First-principles data

DFT (r2SCAN) gives Y2Ge3 (No. 69) a volume per atom of 22.4 Å³/atom.